{"formula": "AuSb(100)", "sg": "Fm-3m", "xc": "r2SCAN+rVV10", "workfunction [eV]": 4.63}
{"formula": "MAB phase manganese aluminum boride(010)", "xc": "DFT-r2SCAN", "workfunction [eV]": 3.99}
{"formula": "Mn₃Cu₁₃(111)", "sg": "Im-3m", "xc": "DFT-r2SCAN", "workfunction [eV]": 4.65}
{"formula": "SrAg4Cd", "sg": "P-6m2", "case": "(11-20) surface", "xc": "DFT-r2SCAN", "workfunction [eV]": 3.64}